DFT results

* AlAs (space group P4$_{2}$/mnm): sX-LDA (remark: doubtful: it includes the strain energy of another functional's geometry) energy difference ΔE with respect to the zincblende phase 77.61 meV per atom
* AgInGeO$_{4}$ (space group I$\bar{4}$): MS-PBEl average electron effective mass 0.27 m₀